First-principles data

Within HSE06 + Boltzmann transport with a constant mean free path, Ca2Pd2Ge in Fdd2 (DFT-r2SCAN optimised structure, c_0 < a_0 < b_0) (remark: the same calculation in r2SCAN missed its lab check; the mean Hall coefficient's sign depends on the scattering that is assumed; so anisotropic that a polycrystal's value can lie far from the mean) is found to have a weak-field ordinary Hall coefficient at 295 K with the magnetic field along the a axis of -84.1 ×10⁻¹⁰ m³/C, an ordinary Hall coefficient R_0 at 295 K in a weak field parallel to b (negative for electron-like carriers) of -93.2 ×10⁻¹⁰ m³/C, a 295 K low-field ordinary Hall coefficient (B along c, electrons negative, holes positive) of -16.4 ×10⁻¹⁰ m³/C and an ordinary Hall coefficient R_0 in the weak-field limit at 295 K, averaged over directions (negative for electron-like carriers) of -64.6 ×10⁻¹⁰ m³/C.
Within r2SCAN + spin-orbit coupling + Boltzmann transport with a constant mean free path, LaRu2Al2B in P4/mmm (r2SCAN structure) (remark: the same calculation in r2SCAN missed its lab check) is found to have a weak-field ordinary Hall coefficient at 295 K with the magnetic field along the a axis of 8.75 ×10⁻¹⁰ m³/C, a 295 K low-field ordinary Hall coefficient (B along c, electrons negative, holes positive) of 1.61 ×10⁻¹⁰ m³/C and an ordinary Hall coefficient R_0 in the weak-field limit at 295 K, averaged over directions (negative for electron-like carriers) of 6.37 ×10⁻¹⁰ m³/C.
BaRu2P2 in I4/mmm (after r2SCAN structural relaxation) was studied in LAK + Boltzmann transport with a constant mean free path (remark: the same calculation in r2SCAN missed its lab check), where its weak-field ordinary Hall coefficient at 295 K with the magnetic field along the a axis equals 3.99 ×10⁻¹⁰ m³/C, its 295 K low-field ordinary Hall coefficient (B along c, electrons negative, holes positive) equals -1.38 ×10⁻¹⁰ m³/C and its ordinary Hall coefficient R_0 in the weak-field limit at 295 K, averaged over directions (negative for electron-like carriers) equals 2.20 ×10⁻¹⁰ m³/C.
La3Pd4Si4 in Immm (crystal structure from r²SCAN, cell edges a, b, c in order of increasing length) was studied in PBEsol + Boltzmann transport with a constant mean free path (remark: the same calculation in r2SCAN missed its lab check; so anisotropic that a polycrystal's value can lie far from the mean), where its weak-field ordinary Hall coefficient at 295 K with the magnetic field along the a axis equals 2.66 ×10⁻¹⁰ m³/C, its ordinary Hall coefficient R_0 at 295 K in a weak field parallel to b (negative for electron-like carriers) equals 1.42 ×10⁻¹⁰ m³/C, its 295 K low-field ordinary Hall coefficient (B along c, electrons negative, holes positive) equals -0.475 ×10⁻¹⁰ m³/C and its ordinary Hall coefficient R_0 in the weak-field limit at 295 K, averaged over directions (negative for electron-like carriers) equals 1.20 ×10⁻¹⁰ m³/C.
Within r2SCAN + spin-orbit coupling + Boltzmann transport with a constant mean free path, Ru4Al3B2 in P4/mmm (after r2SCAN structural relaxation) (remark: the same calculation in r2SCAN missed its lab check; the mean Hall coefficient's sign depends on the scattering that is assumed; so anisotropic that a polycrystal's value can lie far from the mean) is found to have a weak-field ordinary Hall coefficient at 295 K with the magnetic field along the a axis of 3.22 ×10⁻¹⁰ m³/C, a 295 K low-field ordinary Hall coefficient (B along c, electrons negative, holes positive) of -7.86 ×10⁻¹⁰ m³/C and an ordinary Hall coefficient R_0 in the weak-field limit at 295 K, averaged over directions (negative for electron-like carriers) of -0.474 ×10⁻¹⁰ m³/C.
Nb3Al2C in P4132 (after r2SCAN structural relaxation) was studied in r2SCAN + Boltzmann transport with a constant relaxation time (remark: this method missed its lab check on Hall coefficients for a constant mean free path), where its normal Hall coefficient at 295 K (low field, negative for n-type conduction) equals -8.35 ×10⁻¹⁰ m³/C.
Within r2SCAN + Boltzmann transport with a constant relaxation time, TaCoB2 in Pnma (r²SCAN meta-GGA geometry, axes labelled c, a, b from longest to shortest) (remark: this method missed its lab check on Hall coefficients for a constant mean free path; a component's sign depends on the scattering that is assumed) is found to have a weak-field ordinary Hall coefficient at 295 K with the magnetic field along the a axis of 4.71 ×10⁻¹⁰ m³/C, an ordinary Hall coefficient R_0 at 295 K in a weak field parallel to b (negative for electron-like carriers) of 2.49 ×10⁻¹⁰ m³/C, a 295 K low-field ordinary Hall coefficient (B along c, electrons negative, holes positive) of -1.52 ×10⁻¹⁰ m³/C and an ordinary Hall coefficient R_0 in the weak-field limit at 295 K, averaged over directions (negative for electron-like carriers) of 1.89 ×10⁻¹⁰ m³/C.
HfNiSi in Pnma (r2SCAN structure, axes b < a < c) was studied in PBEsol + Boltzmann transport with a constant mean free path (remark: the same calculation in r2SCAN missed its lab check; a component's sign depends on the scattering that is assumed), where its weak-field ordinary Hall coefficient at 295 K with the magnetic field along the a axis equals -127 ×10⁻¹⁰ m³/C, its ordinary Hall coefficient R_0 at 295 K in a weak field parallel to b (negative for electron-like carriers) equals -15.9 ×10⁻¹⁰ m³/C, its 295 K low-field ordinary Hall coefficient (B along c, electrons negative, holes positive) equals 50.6 ×10⁻¹⁰ m³/C and its ordinary Hall coefficient R_0 in the weak-field limit at 295 K, averaged over directions (negative for electron-like carriers) equals -30.7 ×10⁻¹⁰ m³/C.